Simulation summary

amorphous In-Ga oxide (In:Ga = 3:1), In atom (bonded to 6 O; 3.64 Å from the defect) at an O vacancy (charge +2; the missing O was bonded to 3 In and 1 Ga; nearest metals Ga at 1.9 Å, In at 2.3 Å, In at 2.5 Å, In at 2.5 Å and In at 3.4 Å) / r2SCAN meta-GGA (remark: not checked against measurements; a learned potential made the glass; includes a lasting rearrangement of the glass; without the cell's charged background, about 0.2 eV higher per unit of positive charge; with the core hole its sign may differ) / initial-state In 1s binding-energy shift (relative to its element's mean in the defect-free film) -0.31 eV / initial-state In 1s binding-energy shift (relative to the same atom without the defect) -0.39 eV
Cu [Fm-3m], under a constant hydrostatic pressure of 4 GPa, in tension along [100], other stresses relaxed, stress and strain counted from the hydrostatic state / r2SCAN meta-GGA / lowest phonon frequency (over a small supercell's wavevectors without the translations, negative if imaginary, at 7.5% tensile strain) 2.64 THz
one Cs atom on suspended single-layer 1H-MoS2 with two vertically aligned S vacancies, one per face, at the first-order saddle point of the penetration path / r2SCAN+rVV10 / deformation energy of the sheet 5.91 eV
GaAs [F-43m], slip by 1/2[1-10] on (110) / LDA on r2SCAN geometries (remark: not checked against measurements) / unstable stacking fault energy (also relaxed sideways) 1405 mJ/m²
tetragonal (P42/nmc) Hf0.5Zr0.5O2 with Ca on 3.12% of the cation sites and compensating vacancies on 1.56% of the O sites, clamped to the polar phase's (001) plane at -2% biaxial strain, in its own lowest orientation, one quasi-random Zr16Hf15CaO63 cell / r2SCAN meta-GGA (remark: not checked against measurements) / computed band gap (counting any defect levels) 4.47 eV
beta-gallium(III) oxide [C2/m, monoclinic], interstitial N atom, net spin moment: 1 μB for charge +4, 0 μB for charge +3 / HSE06 hybrid DFT (remark: the same atoms are lower as another defect; the host also self-traps holes; such energies were too low in their lab check) / vertical photoionization energy (hole release from charge +4) 2.48 eV
fluorine-doped silicate glass (SiOF) with 7 at% F (Si36F8O68 supercell), one Kr atom, diffusion bottleneck of a single cell, in an Si7O7 ring, centered 2.02 Å from the closest atom of the guest-free glass, closest contact d(Kr–O) = 2.79 Å / rev-vdW-DF2 on r2SCAN+rVV10 geometries (remark: not checked against measurements; the glass is a bond-switching model) / barrier to permeation (highest point of the easiest path through the glass, relative to the free gas) 1.26 eV / barrier to diffusion (highest point of the easiest path through the glass, relative to the lowest site) 1.54 eV
molybdenum disilicide, [1-10] step on the (110) surface, C11b structure, unreconstructed, one layer high, from the vicinal (1 1 -1) surface with terraces 7.8 Å wide, lowest-energy edge termination in PBEsol at midway chemical potentials, whose least coordinated atom is Si with 5 neighbours, with 1 more Si atom per period than the crystal and its terraces would have, for the Mo atom with 8 neighbours within 3.13 Å / DFT (PBEsol) / outward displacement from the bulk site (normal to the vicinal surface) -0.11 Å / mean change in its bond lengths from the bulk -1.5 % / centre of its occupied d states (relative to the Fermi level) -2.50 eV
4H-SiC [P63mc], Cl on C's site next to a vacancy of Si, 4H polytype, charge +1, spin 1, on the hexagonal site of Si and the quasi-cubic site of C, about Cs symmetry, nucleus: Cl with 3 Si at 2.26 to 2.29 Å, part of the defect, 3.05 Å from the atom with the most spin / r2SCAN on HSE06 geometries (remark: the isotropic part lacks core polarization; in a test radical the isotropic part was over 25% off the all-electron value) / isotropic ³⁵Cl hyperfine coupling a -6.69 MHz / axial ³⁵Cl hyperfine coupling b (A∥ = a + 2b) -0.19 MHz
alpha-quartz SiO2 [P3221], Cu on Si's site, charge 0, spin 3/2, about C2 symmetry, nucleus: O with 1 Si at 1.63 Å and 1 Cu at 1.79 Å, 1.79 Å from the atom with the most spin, mean of 2 alike / DD-PBE0 on HSE06 geometries / isotropic ¹⁷O hyperfine coupling a -19.5 MHz / axial ¹⁷O hyperfine coupling b (A∥ = a + 2b) -19.5 MHz / quadrupole coupling eQVzz/h of ¹⁷O -8.28 MHz / net spin on the atom (in its Voronoi cell) 0.435 electrons
the reaction NH* + O* → OH* + N* on Al-terminated RuAl(100) / optB88-vdW//rev-vdW-DF2 (remark: the same calculation in rev-vdW-DF2 missed its lab check; a lower minimum lies just before the saddle) / activation barrier from the separately adsorbed reactants 0.72 eV
perovskite-structured CaZrO3, epitaxial (001) film, -3% in-plane biaxial strain, P21/m symmetry, axes a_pc ≤ b_pc / DFT-LDA (remark: the same calculation in PBEsol on the r2SCAN+rVV10 structure missed its lab check) / optical permittivity along a 4.75 / optical permittivity along b 4.63 / optical permittivity along c 4.77